Computed values

[r2SCAN with HSE06 band edges + a hydrogenic model with r2SCAN's band mass] ZnInGaO4 (space group R3m), Gd on Zn's site (remark: the host's gap may be too narrow; this method missed its lab check; 4f levels left out): transition level above valence band (+1/0) = 3.00 eV, transition level below conduction band (+1/0) = 0.03 eV